According to r2SCAN meta-GGA, Cl substituting for Ti at the (113) twin boundary in C54 TiSi2 (1.4 solutes/nm², a < b < c setting) has a nearest-neighbour Cl–Ti spacing (minimum) of 2.45 angstrom, a nearest-neighbour Cl–Si spacing (minimum) of 2.65 angstrom, a q_Bader(Cl solute) of -0.74 e and a segregation-induced normal expansion of the grain boundary, relative to the undecorated boundary of 0.13 angstrom.
At the PBE0-D3(BJ) level, the gas-phase reaction GaH2(NEt2) → GaH2(NHEt) + C2H4 (remark: not checked against measurements) shows a molar enthalpy of reaction, Δ_rH_m, at 298 K of 86.1 kJ mol⁻¹ and a reaction entropy at a temperature of 298 K and a pressure of 1 bar of 168 J/(mol K).